Calculated properties

* ordered MnGe0.5Si0.5 [P21, No. 4]: GGA-PBEsol G-modulus 134 GPa, elastic modulus (E) 332 GPa
* Fe9Si [P4/mmm, No. 123]: r2SCAN meta-GGA G-modulus 77 GPa, elastic modulus (E) 202 GPa